Simulation summary

According to RPBE on rescaled r²SCAN geometries, a freestanding [10-10]-oriented nanowire, 0.46 nm in diameter, of tungsten carbide [P-6m2, No. 187] (8-atom W4C4 repeat unit, axial transport at 300 K) (remark: not checked against measurements; partly reconstructed from the ideal cut; gapped, so only thermal carriers conduct and the value is very unsure) has a ballistic conductance of 0.0009 G₀, a ballistic conductance per cross-sectional area of 0.0004 ×10¹⁵ S/m², a ratio to the bulk's ballistic conductance per area of 0.0015 and a ratio to the bulk's conductivity (at the same constant relaxation time) of 0.0004.
According to PBEsol on rescaled r²SCAN geometries, a freestanding [100]-oriented nanowire, 1.01 nm in diameter, of tantalum arsenide [I41md, No. 109] (16-atom Ta8As8 repeat unit, axial transport at 300 K) (remark: not checked against measurements; partly reconstructed from the ideal cut) has a ballistic conductance (Fermi level shifted by -0.2 eV) of 3.38 G₀, a ballistic conductance (Fermi level shifted by -0.1 eV) of 2.57 G₀, a ballistic conductance (Fermi level shifted by +0.1 eV) of 2.79 G₀ and a ballistic conductance (Fermi level shifted by +0.2 eV) of 3.66 G₀.